r²SCAN predicts that triclinic PtInF$_{6}$ in P-1 has a NN Pt–F separation of 1.98 Å and a NN In–F separation of 2.02 Å.
r²SCAN predicts that La2Ir4CuSi3 in P-4m2 has a formation enthalpy of -0.95 eV atom⁻¹.
r²SCAN predicts that tetragonal Fr$_{3}$BeH$_{5}$ in I4/mcm has a formation enthalpy of -0.29 eV atom⁻¹.
r²SCAN predicts that tetragonal manganese monoboride (MnB) in I4$_{1}$/amd has a manganese 3d density of states at the Fermi energy per eV per manganese atom of 0.47 and a boron 2p density of states at the Fermi energy per eV per boron atom of 0.076.
r2SCAN+rVV10 predicts that triclinic Na$_{2}$SO$_{4}$·8H$_{2}$O in P-1 has a formation enthalpy of -1.28 eV atom⁻¹.
r2SCAN+rVV10 predicts that monoclinic C$_{6}$H$_{16}$N$_{6}$O$_{6}$ in P2$_{1}$/c has an average atomic basin volume of carbon from Bader analysis of 6.4 Å^3, an average atomic basin volume of hydrogen from Bader analysis of 2.4 Å^3, an average atomic basin volume of oxygen from Bader analysis of 17.1 Å^3 and an average atomic basin volume of nitrogen from Bader analysis of 16.7 Å^3.
HSE06 gives cesium hexachlorocerate(IV) in P-3m1 a calculated energy band gap of 3.21 eV.
r2SCAN+U gives FeInVF6 in C2 a volumetric mass density of 3.73 g cm⁻³.